Q: What does PBEsol give for tetragonal CaMgSe2 in P-4m2?
A: The average volume per atom is 30.1 Å^3/atom.

Task: estimate the HSE06 result for monoclinic CaYLiS3 in C2/m.
Answer: calculated density 3.040 g/cm3, mean nearest-neighbour distance 2.641 Å, a-axis lattice constant 16.75 Å, b 3.863 Å, unit-cell parameter c 8.087 Å and angle β between the conventional lattice vectors a and c 104.3 °